r2SCAN+rVV10 predicts that the (110) surface of O₆Sr₂TaTi (Fm3̄m) has a specific surface energy of 1.7 J/m2.